| Compound | Space group | Case | Functional | Remark | Result |
|---|---|---|---|---|---|
| CsCl-type ZnAg | - | - | revPBE | - | density of states N(E) averaged over approximately EF ± 0.2 eV 0.250 states/eV per atom; average vF 14.11 10⁵ m/s |
| PtNi | I41/amd | on the lattice of NiCu | PBE | doubtful | density of states N(E) averaged over approximately EF ± 0.2 eV 1.516 states/eV per atom |